Within r²SCAN ΔSCF on r²SCAN+rVV10 geometries, a C atom (bonded to 2 H, C and Si) of intact adsorbed (3-aminopropyl)triethoxysilane on uncovered (111) face of copper (coverage 0.67 × 10¹⁴ cm⁻²) (remark: its lab check passed, but had no case like this) is found to have a C 1s core-level binding energy relative to E_F (calibrated against one experimental peak) of 284.39 eV. Within r²SCAN + Kubo-Greenwood on PBEsol geometries, randomly distributed substitutional Mo on Sc sites in cubic Al3Sc (Pm-3m) (12.0 defects per 100 lattice sites, i.e. 48% of the Sc sublattice, static lattice, directionally averaged) is found to have an electrical resistivity in the T → 0 limit of 120 uOhm cm and a ratio of residual resistivity ρ_0 to defect content of 10 μΩ cm per % of sites. Within r²SCAN+rVV10, planar-constrained hexagonal h-GaN with 2.08% of the cations replaced by Li and 4.17% by Hf (fully relaxed, single Ga45Hf2LiN48 SQS) is found to have an ECN of Ga of 3.5, an average first-shell bond length of Ga of 1.942 Å, an ECN of Hf of 4.4, an average first-shell bond length of Hf of 2.072 Å, an ECN of Li of 3.4 and an average first-shell bond length of Li of 2.016 Å. Within r²SCAN molecular dynamics, one impact of a neutral 50 eV Ar atom on structurally rearranged model of a-Si3N4 with F and NH species (incident at 75° from the normal, on a line that passes 0.80 Å from H 0.7 Å above the top and 1.53 Å from N at the top, slab at 0 K, depths below the host's highest atom, negative above it) (remark: one trajectory, not a mean; a learned potential made the glass) is found to have an instantaneous separation r between the projectile and its nearest neighbour at 0.8 fs of 2.97 Å, an instantaneous separation r between the projectile and its nearest neighbour at 5 fs of 2.36 Å, an instantaneous separation r between the projectile and its nearest neighbour at 9.2 fs of 1.79 Å, an instantaneous separation r between the projectile and its nearest neighbour at 13.5 fs of 1.45 Å, an instantaneous separation r between the projectile and its nearest neighbour at 18.2 fs of 1.75 Å and an instantaneous separation r between the projectile and its nearest neighbour at 22.9 fs of 2.00 Å. the bond scission of adsorbed AlBr2 that gives AlBr* and Br* on tungsten (110) was studied in rev-vdW-DF2, where its aluminum-bromine distance in the activated complex (bond being broken) equals 3.41 Å and its q_Bader(ads) at the TS equals -0.02 e. Within r²SCAN+rVV10 on rev-vdW-DF2 geometries, an ordered monolayer of the phosphonic acid C4H11O3P (R-PO(OH)2 → RPO3H* + ½ H2, R = butyl) on clean Pd(111) single-crystal surface (1-molecule cell, 5.09 molecules/nm²) (remark: not checked against measurements; r2SCAN+rVV10's magnetism here may be an artefact) is found to have a SAM formation energy per molecule vs the unfunctionalized surface and gas-phase precursor (negative if exothermic) of -1.38 eV and a work function of the bare surface of 5.34 eV. Within LAK on r²SCAN geometries, an O atom (bonded to 2 In and 1 Zn; 3.21 Å from the defect) at an O vacancy with one H 2.2 Å away (charge -1; as H on metal; the missing O was bonded to 3 In and 1 Ga; the metals nearest to the vacant site are Ga at 1.6 Å, In at 2.2 Å, In at 2.5 Å, In at 2.5 Å and Ga at 3.4 Å) in amorphous In-Ga-Zn-O (In:Ga:Zn = 2:1:2) (remark: such values missed their lab check; a learned potential made the glass; it may ionize in a larger cell; metals trap two of the electrons, and in HSE06 such forms are almost never as stable as charge +1) is found to have a C_Q(¹⁷O) of 4.01 MHz. polar Pca2₁ ZrO2 containing Zn on 3.12% of cation sites together with compensating O-site vacancies on 1.56% of O sites (on a (001) polar-phase template at 0% epitaxial strain, in its own energetically favored orientation, one Zr31ZnO63 quasirandom configuration) was studied in r²SCAN (remark: not checked against measurements), where its energy relative to the polar o-phase (Pca2_1) film equals 0.0 meV per formula unit. CH3NCH adsorbed on Al/Ru-terminated RuAl(110) was studied in optB88-vdW//rev-vdW-DF2 (remark: the same calculation in rev-vdW-DF2 missed its lab check), where its reaction energy to form it from the gases CH4, NH3 and H2 equals 1.29 eV. Within LAK ΔSCF on r²SCAN geometries, an In atom (with a share of the trapped electrons; neighbours O at 2.16, 2.17 and 2.19 Å; H at 1.91 Å; nearest metal In at 2.91 Å; 1.56 Å from the defect) at an O vacancy with one H 2.5 Å away (charge -1; as H on metal; the missing O was bonded to 4 In; the metals nearest to the vacant site are In at 1.6 Å, In at 1.9 Å, In at 2.4 Å, In at 2.6 Å and Zn at 3.6 Å) in amorphous oxide of In and Zn in the atomic ratio 2:1 (remark: not checked against measurements; a learned potential made the glass; it may ionize in a larger cell; metals trap two of the electrons, and in HSE06 such forms are almost never as stable as charge +1; without the cell's charged background, about 0.2 eV higher per unit of positive charge) is found to have an In 3d BE shift vs. mean In BE of the defect-free film of -0.46 eV. the Cl_Se + V_Se pair on opposite faces of a free-standing 2H-MoSe2 monolayer was studied in rev-vdW-DF2 (remark: not checked against measurements), where its E_b (positive = bound) for neutral defects equals 0.65 eV. An In-on-P antisite (InP) in InP (charge 0, spin 1, about C3v symmetry, nucleus: P with 4 In at 2.53 to 2.56 Å, 4.34 Å from the atom with the most spin, mean of 3 alike) was studied in PBEsol on HSE06 geometries (remark: the isotropic part lacks core polarization; in a test radical the isotropic part was over 25% off the all-electron value), where its isotropic ³¹P hyperfine coupling constant equals 11.6 MHz and its dipolar ³¹P hyperfine coupling T (A∥ = A_iso + 2T) equals 5.53 MHz. Fe on Ga's site in zinc-blende GaAs (F-43m) (net spin 5 μB at charge 0 and 4 μB at charge -1) was studied in r²SCAN (remark: such values missed their lab check), where its emission bandwidth at 0 K for electron capture by a center of charge 0 equals 0.09 eV and its spectral width of the emission at T = 0 K (h⁺ capture, initial q = -1) equals 0.09 eV. Within HSE06 on r²SCAN geometries, an O atom (bonded to 1 In and 3 Zn; 3.28 Å from the defect) at interstitial H (charge +1; as a hydroxyl; nearest metals Zn at 2.3 Å, Zn at 2.3 Å, Zn at 2.6 Å, Zn at 2.6 Å and Zn at 2.7 Å) in amorphous oxide of In and Zn in the atomic ratio 1:5 (remark: such values missed their lab check; a learned potential made the glass) is found to have a C_Q(¹⁷O) of -3.06 MHz. Within r²SCAN+rVV10, PH3 adsorbate on an AlN(10-10) slab whose top Al each carry one F and whose top N each carry one H (molecular adsorption, coverage 1.08 nm⁻²) (remark: not checked against measurements) is found to have an E_ads (negative for stable adsorption) of -0.40 eV. Within ωB97X-D3(BJ), the oxidative addition (OA) saddle point of the gas-phase reaction Ru(CH2CHCHCH2)(CO)2 + CH4 → RuH(CH2CHCHCH2)(CH3)(CO)2 (singlet pathway, elementary step 2 of 2) is found to have a magnitude of the imaginary vibrational frequency of 752 cm^-1 and a Σq_Hirshfeld (atoms of reactant 1) of 0.10 e.